rev-vdW-DF2 gives a 4-atom Ta cluster on bare AlN(10-10) (lowest form found, unreacted with the surface) (remark: the same calculation in r2SCAN+rVV10 missed its lab check; rests on an intact structure that is metastable against reacting with the surface; the flat form isn't level) an E_frag (2 + 2 atoms, fragments adsorbed) of 3.17 eV.

rev-vdW-DF2 gives supported W_4 cluster on bare β-phase Si3N4(0001) (lowest-energy structure found, unreacted with the surface) (remark: the same calculation in r2SCAN+rVV10 missed its lab check; rests on an intact structure that is metastable against reacting with the surface; the surface is metastable, as it has a lower form) an E_frag (2 + 2 atoms, fragments adsorbed) of -0.44 eV.

DFT-PBEsol predicts that a 4-atom Cu cluster on bare bixbyite In2O3(111) (lowest form found, unreacted with the surface) (remark: the same calculation in r2SCAN+rVV10 missed its lab check; rests on an intact structure that is metastable against reacting with the surface) has an E_frag (2 + 2 atoms, fragments adsorbed) of 1.52 eV.

DFT-PBEsol predicts that Ni_4 on the (101) surface of α-cristobalite SiO2 bearing 4.9 F atoms per nm² (lowest-energy structure found, unreacted with the surface) (remark: the same calculation in r2SCAN+rVV10 missed its lab check; rests on an intact structure that is metastable against reacting with the surface) has an E_frag (2 + 2 atoms, fragments adsorbed) of 3.82 eV.